Computed values

rev-vdW-DF2 run on subsurface interstitial B under the Ru/Si-terminated CsCl-type RuSi(110) surface, 1.4 B atoms/nm², most stable site up to 2.15 Å deep (remark: a host atom moved far off its site) finished: h_B above the clean-surface top atomic plane = -0.18 Å, closest boron–silicon contact distance = 2.02 Å, closest boron–ruthenium contact distance = 2.06 Å, Bader charge on B = -0.46 e